First-principles data

Within r2SCAN, BiNSc3 [Cmcm] is found to have a shear modulus of 51 GPa and a Young's modulus of 128 GPa.